Within r²SCAN+D4, germanium monosulfide (P21/c, no. 14) is found to have a magnetic moment of 0.0 μB per atom.
Ba3Al2Si2 (Immm, no. 71) was studied in DFT (PBE), where its magnetic moment equals 0.0 μB per atom.
Within DFT (PBE), Sr3Rh4Pb4 (I4/mmm) is found to have a magnetic moment of 0.0 μB per atom.
Li2SnS3 (Imm2) was studied in r²SCAN+rVV10, where its magnetic moment equals 0.0 μB per atom.
gamma-indium sulfide was studied in r²SCAN+rVV10, where its magnetic moment equals 0.0 μB per atom.
Within r2SCAN meta-GGA, UMg2Rh2 (I4/mmm, no. 139) is found to have a magnetic moment of 0.4 μB per atom.
Within r2SCAN meta-GGA, Ruddlesden–Popper NaNdTiO4 (P4/nmm, no. 129) (remark: 4f moments left out) is found to have a magnetic moment of 0.0 μB per atom.
TmRhSi3 (P4/nmm, no. 129) was studied in r2SCAN meta-GGA (remark: 4f moments left out), where its magnetic moment equals 0.0 μB per atom.
Within r²SCAN+rVV10, ThZr3Sb (Cmcm, no. 63) is found to have a magnetic moment of 0.0 μB per atom.
SrThSc2Si2 (P4/nmm, no. 129) was studied in DFT (PBEsol), where its magnetic moment equals 0.0 μB per atom.
Within r2SCAN meta-GGA, ReAlSi (I4mm, no. 107) is found to have a magnetic moment of 0.0 μB per atom.
Within BEEF-vdW, Na16W5Mo3O32 (P-43m, no. 215) is found to have a magnetic moment of 0.0 μB per atom.
Within r2SCAN meta-GGA, Sc3TaN4 (Pm-3m, no. 221) is found to have a magnetic moment of 0.0 μB per atom.
Na3LiSc2O4F2 (P3m1) was studied in BEEF-vdW, where its magnetic moment equals 0.0 μB per atom.
Within DFT (PBE), La3Si2 (P4/mbm, no. 127) is found to have a magnetic moment of 0.0 μB per atom.
Within r²SCAN+rVV10, V2MoO8 (Pmn21, no. 31) is found to have a magnetic moment of 0.0 μB per atom.
Within r²SCAN+rVV10, Ce3Ni2B2N3 (I4/mmm, no. 139) is found to have a magnetic moment of 0.2 μB per atom.
BaY2NiO5 (P4/mbm, no. 127) was studied in r2SCAN meta-GGA, where its magnetic moment equals 0.0 μB per atom.
Within r2SCAN meta-GGA, LaNi4Al (Cmmm, no. 65) is found to have a magnetic moment of 0.0 μB per atom.
Within r²SCAN+rVV10, Tl2Zn3Se4 (P-4m2, no. 115) is found to have a magnetic moment of 0.0 μB per atom.
Within r2SCAN meta-GGA, Hg2Ti5N4 (P-3m1, no. 164) is found to have a magnetic moment of 0.0 μB per atom.
Zn4B6O12Te (I-43m, no. 217) was studied in r2SCAN meta-GGA, where its magnetic moment equals 0.0 μB per atom.
strontium yttrium tantalate (P21/c, no. 14) was studied in r2SCAN meta-GGA, where its magnetic moment equals 0.0 μB per atom.
ScZr2Po4Te2 (C2/m, no. 12) was studied in r²SCAN+rVV10, where its magnetic moment equals 0.0 μB per atom.
strontium oxide (P63/mmc, no. 194) was studied in r2SCAN meta-GGA, where its magnetic moment equals 0.0 μB per atom.
TlPb2F7 (C2/m, no. 12) was studied in r²SCAN+rVV10, where its magnetic moment equals 0.0 μB per atom.
KLiPt3Ga4 (P4/mmm, no. 123) was studied in DFT (PBE), where its magnetic moment equals 0.0 μB per atom.
RbLiIn2O4 (R-3m, no. 166) was studied in r2SCAN meta-GGA, where its magnetic moment equals 0.0 μB per atom.
Within r2SCAN meta-GGA, CsIr2Ge2 (I4/mmm, no. 139) is found to have a magnetic moment of 0.0 μB per atom.
Y3IrPt2Sn3 (P-62m, no. 189) was studied in r2SCAN meta-GGA, where its magnetic moment equals 0.0 μB per atom.
CuAlHfSe4 (I-4, no. 82) was studied in r²SCAN+rVV10, where its magnetic moment equals 0.0 μB per atom.
Within r2SCAN meta-GGA, HfCu2P2 (P-3m1) is found to have a magnetic moment of 0.0 μB per atom.